Ni_5 cluster on the clean AlN(10-10) surface, before reaction with the surface / r²SCAN+rVV10 (remark: this method missed its lab check; the program warned about an electronic state) / energy of the heaped or upright form less the flat-lying form: 0.63 eV
gas-phase reaction Sn(NEtMe)4 → Sn(NHMe)(NEtMe)3 + C2H4 / r²SCAN-D4//PBE0-D3(BJ) (remark: not checked against measurements) / enthalpy change of the reaction at 298 K: 85.3 kJ/mol
AlPt (space group No. 198), Pt antisite on the Al site / RPBE + dilute-defect thermodynamics with r²SCAN vibrations (remark: not checked against measurements) / log10 of the equilibrium defect site fraction (per lattice site) at 400 °C, on-stoichiometry: -10.2 / log10 of the equilibrium defect concentration per lattice site at 400 °C with 0.2 at.% excess Al: -21.6 / log10 of the equilibrium defect concentration per lattice site at 400 °C with 0.2 at.% excess Pt: -2.7
H-terminated Si$_{0.75}$Ge$_{0.25}$(001)-(2×1) apart from the reaction site, reaction Cl* + H* → HCl(g) (recombinative desorption) at the two atoms of one dimer (Si-Cl and Si-H), in-plane supercell area 2.41 nm² / ωB97M-V//r²SCAN+rVV10 with a CCSD(T) cluster correction (remark: r2SCAN+rVV10 missed its lab check on barriers; no saddle was found; one random arrangement of the alloy) / forward reaction barrier, E$_{a}$,fwd: 3.01 eV
InGaZnO4 (space group P2/m), Si on Ga's site next to interstitial O, Ga and Zn ordered in rows, charge 0, spin 1/2, about C1 symmetry, nucleus: Si with 5 O at 1.70 to 1.74 Å, part of the defect, 1.7 Å from the atom with the most spin / HSE (remark: this charge is never the stable one; the isotropic part lacks core polarization) / ²⁹Si isotropic hyperfine coupling constant: 32.7 MHz / anisotropic ²⁹Si hyperfine constant b (A∥ = a + 2b): 0.66 MHz
otherwise clean Si(001)-2×1 with one Ge atom occupying the closest equivalent top site that is not bonded to the site, reaction H* + H* → H2(g) (recombinative desorption) at the two atoms of one dimer (Si-H and Si-H), in-plane supercell area 2.36 nm² / rev-vdW-DF2//r²SCAN+rVV10 (remark: not checked against measurements) / ΔE$_{rxn}$ (separated products): 1.79 eV / reaction energy ΔE before by-product desorption, products adsorbed: 1.73 eV / desorption energy of the gaseous product: 0.07 eV
polar orthorhombic (Pca21) HfO$_{2}$ with Al on 6.25% of the cation sites and compensating vacancies on 1.56% of the O sites, zero stress, single Hf$_{30}$Al$_{2}$O$_{63}$ SQS, lowest-energy unconstrained switching path found, 32 f.u. reversed / LDA (remark: not checked against measurements; may be too low; the saddle is unconfirmed) / ΔE$_{sw}$ (switching barrier): 38.8 meV per formula unit
Si(111) covered by 1 ML F (one per top Si atom), etch step (*Si)3Si• + NF3(g) → (*Si)3SiF + NF2(g) (the dangling bond taking F from NF3), 1.15 nm² slab cell / transition-state theory on r²SCAN+rVV10 (remark: this method missed its lab check on barriers; semilocal DFT tends to lower or remove radicals' barriers) / common logarithm of the reaction frequency per free site in s⁻¹ at 25 °C, gas supplied at 1 Torr: 3.5 / common logarithm of the reaction frequency per free site in s⁻¹ at 250 °C, gas supplied at 1 Torr: 3.2 / common logarithm of the reaction frequency per free site in s⁻¹ at 600 °C, gas supplied at 1 Torr: 3.3 / log10 k (k in s⁻¹) at 25 °C, starting from the adsorbed state: 10.7 / log10 k (k in s⁻¹) at 250 °C, starting from the adsorbed state: 11.6
oxygen vacancy (V_O) in the vicinity of the GeO$_{2}$/Ge(001) interface, d = 0.1 Å from interface 2 into a-GeO$_{2}$, local coordination 2 × Ge / HSE (remark: one site in one model; one charge is only metastable; this method missed its lab check; includes rebonding) / mass-weighted atomic displacement on charge capture or emission, ΔQ (0/-1): 14.9 amu^½ Å
bare C54-TiSi2(001), surface Ti atom (bonded to 8 Si, and to 2 N of the adsorbate; 1.8 Å below the adsorbate-free surface's top heavy atom) beside intact adsorbed N2, coverage 0.64 per nm² / r²SCAN ΔSCF on r²SCAN+rVV10 geometries (remark: its lab check passed, but had no case like this; the thin slab distorts; the surface is metastable, as it has a lower form; its calibration, in a metal, may not carry over; a bond of the surface opens) / Ti 2p3/2 core-level binding energy relative to E$_{F}$ (calibrated against one experimental peak): 454.18 eV
gaseous Ta(NEtMe)3⁺, doublet, cation of: tris(ethylmethylamido)tantalum / ωB97X-D3(BJ) / energy of zero-point vibrations: 9.117 eV
monoclinic (P21/c) HfO2 with Y on 12.5% of the cation sites and compensating vacancies on 3.12% of the O sites, with the dopants filling adjacent cation planes in turn, normal to the polar phase's c axis, stress-free, Hf28Y4O62 cell / r²SCAN (remark: not checked against measurements) / pseudocubic lattice parameter, shortest axis: 5.144 Å / intermediate pseudocubic lattice parameter: 5.198 Å / longest pseudocubic lattice parameter: 5.305 Å
bixbyite In2O3 (space group Ia-3), vacancy on O's site, charge +2 / HSE (remark: a lower structure may have been missed; this charge state may not be the stable one) / separation between the vacant lattice site and its 3rd nearest oxygen atom: 2.65 Å / separation between the vacancy and its 4th closest O atom: 2.70 Å
gas-phase dissociation AlCl3(thf) → AlCl2(thf) + Cl, thf: tetrahydrofuran / PBE0-D3(BJ)//ωB97X-D3(BJ) (remark: not checked against measurements) / bond dissociation energy at 0 K: 5.24 eV
amorphous gallium zinc oxide with an atomic Ga:Zn ratio of 1:2, O atom (of a hydroxyl; neighbours Ga at 1.92 Å (which has 4 O), Zn at 1.98 Å (4 O); H at 0.969 Å; 0.97 Å from the defect) at interstitial H (charge -1; as a hydroxyl; nearest metals Ga at 2.3 Å, Zn at 2.4 Å, Ga at 2.7 Å, Ga at 2.8 Å and Zn at 2.9 Å) / LAK ΔSCF on r²SCAN geometries (remark: a learned potential made the glass; metals trap two of the electrons, and in HSE06 such forms are almost never as stable as charge +1; without the cell's charged background, about 0.2 eV higher per unit of positive charge) / ΔBE(O 1s) relative to the O mean in the defect-free film: 1.72 eV
gas-phase ion-pair formation e⁻ + tBuCHO → tBu⁺ + HCO⁻ + e⁻, parent molecule: 2,2-dimethylpropanal / ωB97M-V//ωB97X-D3(BJ) (remark: not checked against measurements) / thermodynamic threshold energy at 0 K: 9.66 eV
gas-phase reaction Te(OEt)2 + H2O → Te(OH)(OEt) + EtOH / PBE0-D3(BJ) (remark: not checked against measurements) / enthalpy change of the reaction at 298 K: 11.3 kJ/mol / reaction entropy at a temperature of 298 K and a pressure of 1 bar: 33 J/(mol K)
Si$_{46}$N$_{32}$C$_{26}$H$_{28}$ model of a-SiCN:H at 21 at% H, reaction Si-C + H2O → Si-OH + H-C of one molecule with one Si-C bond, local environment of one typical 2.08 Å bond: 1 H, 1 N and 2 C around the attacked Si, 1 H and 3 Si around the departing C, with angles of 93°, 120° and 138° to the bond at the latter / r²SCAN+rVV10 (remark: the glass is a bond-switching model; this glass's gap and easiest reactions may be those of defects) / ZPE correction to the energy of the unreacted molecule next to the bond (relative to the free gas and bare glass): 0.13 eV / ΔZPE‡ relative to the separated gas molecule and glass host: 0.09 eV
the Σ3 (110) twist grain boundary in bcc Mo / r²SCAN (remark: not checked against measurements) / separation work: 5.40 J/m^2
amorphous HfO$_{2}$ with 6.7 OH/nm², reaction [C4H9S]* + MoO2Cl2 → Cl* + [C4H9S]MoO2Cl at a full inhibitor layer of butanethiol (bound by BuSH + OH* → C4H9S* + H2O; 3.3 per nm²), in-plane cell area 1.19 nm² / HSE06-D3(BJ)//r²SCAN+rVV10 (remark: not checked against measurements; in the adsorbed product the ligand only bridges to the surface; one patch of a glass that a learned potential made) / reaction energy from the separated reactants to the adsorbed products: -0.85 eV
Si at the symmetric tilt GB in hcp Ru with boundary plane (10-12) and tilt axis [1-210], taking the place of ruthenium atoms, 5.84 solute atoms per square nanometre / LAK + Landauer transport (remark: the same calculation in r2SCAN missed its lab check on pure metals' clean boundaries; may not be converged) / segregation-induced change in GB specific resistance: 0.022 fΩ m² / resistance-area product: 0.572 fΩ m² / electron reflection coefficient R (mean): 50.0 % / ballistic Landauer conductance per unit area: 0.8738 ×10¹⁵ S/m²
gaseous Te(SH), name: (sulfanyl)tellurium / ωB97M-V//ωB97X-D3(BJ) (remark: a ground state's spin is unsure) / positive-ion energy change on relaxing from the neutral's geometry: -0.01 eV
wurtzite-structure ZnO with 50% of its cation sites occupied by Mg, (0001) film biaxially strained by +3%, one Zn$_{24}$Mg$_{24}$O$_{48}$ SQS, P reversal in 48 f.u., lowest path found, path unconstrained / HSE06 on r²SCAN+rVV10 geometries (remark: not checked against measurements; its saddle is one of uniform reversal) / ΔE$_{sw}$ (switching barrier): 56.2 meV per formula unit
second transition state in the aqueous cleavage of the Si-N bond of Si(CH3)(OH)2-NHSiH3 (a cluster model of SiCN) by acid hydrolysis with H3O⁺, 3 further explicit waters, etchant at 1 mol/L, associative path; at this point: Si-N breaks and H transfer / B3LYP-D4/C-PCM / Si–N_LG distance (LG: leaving group): 2.111 Å / unsigned wavenumber of the imaginary mode: 443 cm⁻¹
c-BN, substitutional Ta on the B site, neutral defect with 2 unpaired electrons / HSE06 (partly with r²SCAN force constants) + T-matrix and Boltzmann transport (remark: the same calculation in r2SCAN missed its lab check; leaves out scattering by the defect's spin or reorientation; the force constants are rough) / defect density required to reduce the lattice thermal conductivity by 10% at room temperature: 2.2e+18 cm^-3 / defect density required to reduce the lattice thermal conductivity by 50% at room temperature: 4.1e+19 cm^-3
gas-phase ion-pair formation e⁻ + ZnMeBr → ZnBr⁻ + CH3⁺ + e⁻ / B2GP-PLYP-D3(BJ)//ωB97X-D3(BJ) (remark: not checked against measurements) / thermodynamic threshold energy at 0 K: 10.66 eV
isolated system of one neutral niobium atom and one neutral platinum atom, energetically most favorable electronic state identified / scalar-relativistic r²SCAN / E(HOMO) at a distance of 1.4 Å: -3.52 eV / E(HOMO) at a distance of 1.5 Å: -3.65 eV / E(HOMO) at a distance of 1.6 Å: -3.75 eV / E(HOMO) at a distance of 1.8 Å: -3.93 eV / E(HOMO) at a distance of 2 Å: -4.11 eV
Al-substituted rutile TiO$_{2}$ with interstitial lithium (8-f.u. supercell, 1 Al_Ti, 1 Li_i), relaxed to zero stress, lowest-energy configuration sampled, SG P1 / DD-PBE0 on r²SCAN+rVV10 geometries (remark: not checked against measurements) / computed bandgap: 3.51 eV
hydroxylated α-Al$_{2}$O$_{3}$(0001) termination with 15.3 μ-OH/nm², C atom (in C4H10AlO; bonded to H, O and 2 C) of the adsorbed product of the step O-H* + AlMe2(OiPr) → O-AlMe(OiPr)* + CH4, adsorbed at a surface density of 0.73 × 10¹⁴ per cm² / r²SCAN ΔSCF on r²SCAN+rVV10 geometries (remark: not checked against measurements; the product may have lower forms) / chemical shift of the C 1s binding energy against C with H, O and 2 C neighbours in a free dimethylaluminium isopropoxide (DMAI) molecule: -1.45 eV / initial-state part of the C 1s shift (relative to C bonded to H, O and 2 C in gaseous AlMe2(OiPr)): -0.71 eV / final-state (screening) part of the C 1s shift (relative to C bonded to H, O and 2 C in gaseous AlMe2(OiPr)): -0.74 eV
gas-phase dissociation Ta(NtBu)H3 → TaH3 + NtBu / PBE0-D3(BJ)//ωB97X-D3(BJ) (remark: not checked against measurements) / bond dissociation energy at 0 K: 6.47 eV
gaseous TiMe4, name: tetramethyltitanium / ωB97M-V//ωB97X-D3(BJ) / contribution of titanium 3d atomic orbitals to the molecular orbital holding the excess electron in the relaxed anion: 90 % / contribution of hydrogen 1s atomic orbitals to the molecular orbital holding the excess electron in the relaxed anion: 5 % / RMS radius of the excess-electron orbital in the relaxed anion: 1.1 Å
WSi$_{2}$ (space group No. 139), substitutional Cu on the W site / r²SCAN + defect scattering theory (remark: not checked against measurements; only the initial slope, as a whole at.% may add far less) / isotropic average of the dilute-limit defect resistivity per at.%: 85.2 μΩ cm per at.% / dρ_0,a/dc (c → 0): 116 μΩ cm per at.% / c-axis residual resistivity per atomic percent in the dilute limit: 23.9 μΩ cm per at.%